Calculated properties

HSE06 ΔSCF on r2SCAN+rVV10 geometries predicts that a C atom (in a molecule with no bond to the surface; bonded to 3 H and Si; C-Si 1.90 Å) of intact adsorbed SiMe4 on pristine am-InGaZnO₄ surface (surface coverage 0.86 nm⁻²) (remark: not checked against measurements; one small patch, and a learned potential made the glass) has a core-level C 1s binding-energy shift (relative to C bonded to 3 H and Si in gaseous SiMe4) of 0.60 eV. HSE predicts that Au on Al's site in alpha-Al2O3 [R-3c] (net spin 2 μB at charge 0 and 1 μB at charge -1) has a mass-weighted displacement ΔQ between the charge states (0/-1) of 2.84 amu^½ Å and a largest displacement of an atom between the charge states (0/-1) of 0.17 Å. PBE0-D3(BJ)/SMD//B3LYP-D4 with no outer waters gives [WO₂(C₂O₄)(OH)₂]²⁻ + C₂H₂O₄ ⇌ [WO₂(C₂HO₄)(C₂O₄)(OH)]²⁻ + H₂O in water (ligand, in any protonation state: oxalate) (remark: not checked against measurements, and ωB97M-V/SMD's mean absolute error on binding constants is 9.3 log units) a log10 of the equilibrium constant at 25 °C of 6.3. r²SCAN predicts that C on Y's site in orthorhombic YF3 [Pnma] has a Bader charge of the C atom (defect charge +1) of 2.63 e, a Bader charge of the C atom (defect charge -1) of 1.31 e, a Bader charge of the C atom (defect charge -2) of 0.61 e, a Bader charge of the C atom (defect charge -3) of 0.03 e, a Bader charge of the C atom (defect charge -4) of -0.47 e and a Bader charge of the C atom (defect charge -5) of -1.06 e. rev-vdW-DF2//r2SCAN+rVV10 predicts that the reaction I(g) → I(surface) on InP(110) slab, initially bare, with I surface coverage of 2.7 atoms per square nanometre (1.47 nm² surface cell) (remark: r2SCAN+rVV10 missed its lab check on metals; a rebuilt layer, which a real surface needn't reach) has a mean reaction energy (from zero up to this coverage) of -2.43 eV. DD-r2SCAN gives a C-on-O substitution (C_O) in hexagonal lanthanum oxide [P3̄m1] (total magnetic moment 1 μB for q = -1 and 0 μB for q = -2) (remark: such values missed their lab check) an emission width at 0 K (electron capture at charge -1) of 0.42 eV. LDA + Kubo-Greenwood on PBEsol geometries gives Ru₃₆Al₅₄O₁₀ in the amorphous state (rapidly cooled from the melt, vibrations excluded) (remark: the same calculation in r2SCAN missed its lab check on glasses; the true value may be far higher, owing to localization; its elements have begun to separate, so it may depend on the cell's size; a learned potential made the glass) a residual resistivity of 315 μΩ cm. HSE06 on r2SCAN geometries predicts that an O atom (bonded to 3 In and 1 Zn; 3.42 Å from the defect) at an O vacancy (charge 0; the missing O was bonded to 3 In; nearest metals In at 2.1 Å, In at 2.2 Å, In at 2.8 Å, In at 3.6 Å and In at 3.6 Å) in amorphous mixed oxide of indium, gallium and zinc in the atomic proportions 10:1:1 (remark: such values missed their lab check; a learned potential made the glass; it may ionize in a larger cell; includes a lasting rearrangement of the glass) has a quadrupole coupling C_Q of ¹⁷O of 3.02 MHz. ωB97M-V//ωB97X-D3(BJ) gives the vapor-phase conversion of RuF₅ to Ru(CH₃CH(CH₃)O)F₄ by protonolysis with CH₃CH(CH₃)OH (byproduct HF) (remark: this method missed its lab check on activation energies; the saddle lies below the separated products) an activation enthalpy at 298 K (from separated reactants, quartet path) of -95.2 kJ/mol. rev-vdW-DF2 gives the reaction CH3CH(CH2)NCHCH* → CH3CH(CH)NCHCH* + H* on Ni/Si-terminated NiSi(010) (axes b < a < c) (remark: this method missed its lab check) an activation barrier from the adsorbed reactant of 1.26 eV. PBEsol ΔSCF on r2SCAN+rVV10 geometries gives a C atom (in C2H6N; bonded to 3 H and N; one of 2 alike) of reacted HfCp(NMe2)3 (split into C9H17HfN2 (on Ge) and C2H6N (on Si)) on bare Si0.5Ge0.5(100), with buckled dimers (p(2×2)) (coverage 0.82 per nm²) (remark: not checked against measurements; one random arrangement of the alloy; other products may be lower) a core-level C 1s binding-energy shift (relative to C bonded to 3 H and N in gaseous HfCp(NMe2)3) of -0.55 eV. TASK on r2SCAN geometries gives Si-substituted Zn₂SnO₄ (P₄₁₂₂) (3.12% Zn-site substitution, [Si] = 7.7×10²⁰ cm⁻³) (uncharged dopants in a regular array, each next to 4 oxygen atoms, r2SCAN lattice as before doping, point symmetry 2 at the dopant, SOC ignored) (remark: the same calculation in HSE06 missed its lab check; another form is close in energy, and other methods may prefer it) a rise of the absorption edge (undoped host with as many electrons in rigid bands) of 1.284 eV, an optical effective mass (undoped host with as many electrons in rigid bands) of 0.487 m_e and a unscreened plasma energy (undoped host with as many electrons in rigid bands) of 2.09 eV.